A gallium substitutional on antimony in La3Sb (space group Pm-3m) (1-in-8 replacement) was studied in DFT-PBEsol, where its substitutional energy equals 1.63 eV.
A niobium substitutional on zirconium (site 3 of 3) in Zr5C3N2 (space group C2/m) (1-in-15 replacement) was studied in DFT-PBEsol, where its substitutional energy equals 1.10 eV.
A phosphorus substitutional on oxygen (site 1 of 9) in US2O9 (space group P-1) (1-in-18 replacement) was studied in DFT-r2SCAN, where its substitutional energy equals 5.21 eV.
A vanadium substitutional on manganese in CoMnO3 (space group R-3) (1-in-8 replacement) was studied in DFT-PBEsol, where its substitutional energy equals -1.68 eV.
Within optB88-vdW, a platinum substitutional on iridium in Ir4InSe8 (space group I-4m2) (1-in-8 replacement) (remark: doubtful: it includes the strain energy of another functional's geometry) is found to have a substitutional energy of -0.49 eV.
A hafnium substitutional on vanadium in V2NbMoS8 (space group Imm2) (1-in-4 replacement) was studied in rVV10, where its substitutional energy equals -0.98 eV.
Pb substituting for Sb in In3SbTe6 (space group P21/m) (1 in 4) was studied in HSE06+D3(BJ), where its substitutional energy equals -0.46 eV.
A bismuth substitutional on silicon in UOs2Si2 (space group Fmmm) (1-in-16 replacement) was studied in rVV10 (remark: doubtful: it includes the strain energy of another functional's geometry), where its substitutional energy equals 3.77 eV.
A bismuth substitutional on copper in Cu2SnTe3 (space group Cm) (1-in-10 replacement) was studied in r²SCAN+SOC (remark: doubtful: it includes the strain energy of another functional's geometry), where its substitutional energy equals 1.76 eV.
Within DFT-r2SCAN, a tin substitutional on bismuth in wurtzite InBi (1-in-18 replacement) is found to have a substitutional energy of 0.34 eV.
Within SevenNet-0 (machine-learned potential), an oxygen substitutional on fluorine (6-fold site) in CsNa2F3 (space group Immm) (1-in-15 replacement) is found to have a substitutional energy of 4.17 eV.
A molybdenum substitutional on tungsten in BaW4O12 (space group Im-3m) (1-in-8 replacement) was studied in DFT-r2SCAN (remark: doubtful), where its substitutional energy equals 0.78 eV.
Sb substituting for Ir in Nb3Ir (space group Pm-3n) (1 in 8) was studied in DFT-PBEsol, where its substitutional energy equals 0.91 eV.
Within DFT (LDA), O substituting for N in Al2NP (space group P-4m2) (1 in 8) (remark: doubtful: it includes the strain energy of another functional's geometry) is found to have a substitutional energy of -2.19 eV.
Within WC, a silicon substitutional on nitrogen (site 1 of 4) in HfTi5N4O6 (space group Cm) (1-in-12 replacement) (remark: doubtful: it includes the strain energy of another functional's geometry) is found to have a substitutional energy of 6.12 eV.
Within DFT-HSE06, a silicon substitutional on gallium (7-fold site) in Ba4Ga2O (space group P21/m) (1-in-8 replacement) (remark: doubtful: it includes the strain energy of another functional's geometry) is found to have a substitutional energy of 0.09 eV.
A chlorine substitutional on oxygen in NbO (space group Pm-3m) (1-in-12 replacement) was studied in DFT (LDA) (remark: doubtful: it includes the strain energy of another functional's geometry), where its substitutional energy equals 5.28 eV.
Within rev-vdW-DF2, a bismuth substitutional on silicon in antifluorite Mg2Si (1-in-16 replacement) (remark: doubtful: it includes the strain energy of another functional's geometry) is found to have a substitutional energy of 0.16 eV.
Ge substituting for Si (6-fold site) in Hf2Ni12Si7 (space group P-3) (1 in 14) was studied in DFT-PBEsol, where its substitutional energy equals 0.44 eV.
Within r²SCAN+rVV10+SOC, Cu substituting for Au in SrMgAu2Ge2 (space group C2/m) (1 in 8) (remark: doubtful: it includes the strain energy of another functional's geometry) is found to have a substitutional energy of 0.60 eV.
A fluorine substitutional on nitrogen (site 1 of 2) in beta-Ta2N (1-in-9 replacement) was studied in PET-MAD-S 1.6 (machine-learned potential), where its substitutional energy equals 2.61 eV.
Within DFT-HSE06, a tantalum substitutional on niobium in A15 Nb3Rh (1-in-24 replacement) (remark: doubtful: it includes the strain energy of another functional's geometry) is found to have a substitutional energy of -0.09 eV.
Within DFT-HSE06, Mg substituting for Sc in Sc2RuNi (space group Fm-3m) (1 in 16) (remark: doubtful: it includes the strain energy of another functional's geometry) is found to have a substitutional energy of 1.00 eV.
Within SevenNet-l3i5 (machine-learned potential), Eu substituting for Sr in Ba2SrIn (space group P4/mmm) (1 in 8) is found to have a substitutional energy of 0.08 eV.